MACE-MPA-0 (machine-learned potential) predicts that Si3GePb2 in F222, orthorhombic (remark: without LO-TO splitting) has a top zone-centre optical mode of 338 1/cm.